Simulation summary

Mn-Co-Ga compound MnCo3Ga2 [Cmmm, #65] by DFT-r2SCAN -> maximum on-site magnetic moment 3.36 μB, saturation magnetic polarisation J_s 0.00 T, absolute spin polarisation at the Fermi level 0.00 %, lowest energy among non-FM spin configurations, referenced to FM -28 meV per magnetic atom
yttrium chromium vanadium oxide (Y8CrV7O32) [I-4, #82] by B3LYP (remark: the magnetic order is undecided) -> maximum on-site magnetic moment 0.78 μB, saturation magnetic polarisation J_s 0.02 T
SmCrTeO6 [P-31c, #163] by r2SCAN+U+rVV10 (remark: 4f moments left out) -> maximum on-site magnetic moment 2.42 μB, saturation magnetic polarisation J_s 0.00 T, lowest energy among non-FM spin configurations, referenced to FM -5 meV per magnetic atom
Ca48Ge7MoO64 [Fm-3m, #225] by DFT-r2SCAN (remark: the magnetic order is undecided) -> maximum on-site magnetic moment 1.06 μB, saturation magnetic polarisation J_s 0.01 T
vanadium chromium rhodium carbide (V36CrRh17C18) [P-6m2, #187] by DFT-r2SCAN -> maximum on-site magnetic moment 2.76 μB, saturation magnetic polarisation J_s 0.02 T, absolute spin polarisation at the Fermi level 3 %, lowest energy among non-FM spin configurations, referenced to FM 5 meV per magnetic atom
iron cobalt silicide (FeCoSi) [P-3m1, #164] by DFT-r2SCAN -> maximum on-site magnetic moment 2.92 μB, saturation magnetic polarisation J_s 1.09 T, absolute spin polarisation at the Fermi level 100 %, lowest energy among non-FM spin configurations, referenced to FM 70 meV per magnetic atom
Cu16Fe8IrSi7Se32 [C2] by DFT-r2SCAN -> maximum on-site magnetic moment 3.28 μB, saturation magnetic polarisation J_s 0.00 T, lowest energy among non-FM spin configurations, referenced to FM -10 meV per magnetic atom
Mn6AlGe [P4/mmm] by r2SCAN+rVV10 -> maximum on-site magnetic moment 3.59 μB, saturation magnetic polarisation J_s 0.35 T, absolute spin polarisation at the Fermi level 73 %, lowest energy among non-FM spin configurations, referenced to FM -175 meV per magnetic atom
inverse spinel FeGa2O4 [Imma, #74] by r2SCAN+U+rVV10 -> maximum on-site magnetic moment 3.43 μB, saturation magnetic polarisation J_s 0.00 T, lowest energy among non-FM spin configurations, referenced to FM -24 meV per magnetic atom
YFe2Ge2 [I4/mmm] by DFT-r2SCAN -> maximum on-site magnetic moment 2.77 μB, saturation magnetic polarisation J_s 0.74 T, absolute spin polarisation at the Fermi level 4 %, lowest energy among non-FM spin configurations, referenced to FM 33 meV per magnetic atom
rubidium manganese telluride (Rb2MnTe2) [Ibam, #72] by DFT-r2SCAN -> maximum on-site magnetic moment 4.33 μB, saturation magnetic polarisation J_s 0.00 T, lowest energy among non-FM spin configurations, referenced to FM -103 meV per magnetic atom
U-Tc compound U2Tc [Cmmm, #65] by DFT-r2SCAN -> maximum on-site magnetic moment 1.33 μB, saturation magnetic polarisation J_s 0.06 T, absolute spin polarisation at the Fermi level 9 %, lowest energy among non-FM spin configurations, referenced to FM -4 meV per magnetic atom